Simulation summary

Formula  Symmetry  Functional  Remark  Electron effective mass [m₀]
CsAlSeS  Ama2  PBEsol  -  0.34
rubidium potassium calcium phosphide RbKCa₂P₂  P4mm  PBEsol  -  0.29
GeS₂Se₂Si  C2  SCAN+rVV10  -  0.63
As₂S₂Te  R3m  r2SCAN+rVV10  -  0.15
GeIKO₆  P312  optB86b-vdW  -  0.62
magnesium zinc scandium oxide MgZn₂Sc₂O₆  R3m  PBEsol  doubtful  0.36
Cs2KCoH6  Fm-3m  PBEsol  -  1.08
Be2Zn2S3Se  Pm  r2SCAN+D4  -  0.54